When monoclinic CoZnNa2F6 (C2/m) is calculated with r2SCAN+U (remark: the magnetic order is undecided), the net magnetic moment μ is 0.30 μB per atom.

We ran G0W0@r2SCAN (with r2SCAN's spin-orbit coupling added) on orthorhombic InOBr (Pmmn) and found that its calculated lowest direct G₀W₀ quasiparticle gap including SOC is 4.23 eV and its calculated energy difference between the lowest direct and fundamental quasiparticle gaps (G₀W₀ including spin–orbit coupling) is 0.13 eV.

We ran r2SCAN, for the best-conducting or the mean polarisation on rhombohedral In7Nb2C (R-3m) and found that its lowest plasmon energy for the most conductive or the average polarisation is 12.98 eV.

When hexagonal Pt2Pd3Ba (P6/mmm) is calculated with GGA-PBEsol, the crystallographic density D_x is 12.40 g cm⁻³ and the Fermi-level density of states is 0.86 per eV per atom.

We ran r²SCAN on tetragonal BiPd5CsS2 (P4/mmm) and found that its crystallographic density D_x is 8.28 g cm⁻³, its E_compound − E_competing phases is 43 meV/atom, its E_coh per atom is 3.78 eV atom⁻¹ and its Fermi-level density of states is 0.34 per eV per atom.

When tetragonal Mo4LuNa5O16 (I41/a) is calculated with r²SCAN, the crystallographic density D_x is 4.27 g cm⁻³, the E_compound − E_competing phases is -5 meV/atom and the E_coh per atom is 5.40 eV atom⁻¹.

We ran r²SCAN on Li2BaMg2Ge2 (R-3m) and found that its net magnetic moment μ is 0.00 μB per atom.

We ran r²SCAN on orthorhombic NiLi2H4 (Cmce) and found that its calculated min. direct gap is 0.93 eV.

When tetragonal ZrHfMg (P4/nmm) is calculated with r2SCAN, Reuss's bound at 300 K, the bulk modulus (Reuss bound) at 300 K calculated with r²SCAN is 67.2 GPa.

When rhombohedral Ga2CdPt3 (R3m) is calculated with r²SCAN, the ΔH_f is -0.42 eV atom⁻¹.

We ran an independent-particle absorption spectrum (r2SCAN+rVV10, shifted to HSE06's gap) on tetragonal PdRb3C2F (P4/mmm) and found that its double refraction for 589 nm light is 1.842 and its calculated optical absorption edge minus bandgap is 0.25 eV.

When Cs4SnSiP4 (C2) is calculated with r2SCAN+rVV10, the volume per atom is 34.2 Å³ per atom.

When trigonal Sn2BF4Cl3 (P31m) is calculated with HSE, the calculated min. direct gap is 3.54 eV.

We ran r²SCAN on Li2Si4O9 (R-3) and found that its optical permittivity ε_opt is 2.16.

Measurements on ThB6 (Pm-3m) find a density of 7.11 g/cm³ (cubic) and a cohesive energy of 6.26 eV per atom (cubic, atomization energy from thermochemical data at 298 K). When cubic ThB6 (Pm-3m) is calculated with r²SCAN, the crystallographic density D_x is 7.12 g cm⁻³, the E_compound − E_competing phases is -32 meV/atom, the E_coh per atom is 6.66 eV atom⁻¹ and the Fermi-level density of states is 0.21 per eV per atom.

When rhombohedral NiSrLi3P2 (R3m) is calculated with r²SCAN, the ΔH_f is -0.83 eV atom⁻¹.